Calculated properties

When K<sub>4</sub>Ga<sub>3</sub>BC<sub>4</sub> (Imm2, no. 44) is calculated with HSE (remark: doubtful: the cell and its end members may not have kept one structure), the mixing enthalpy with respect to P63/mmc KBC and P63/mmc KGaC is 123.2 meV atom⁻¹.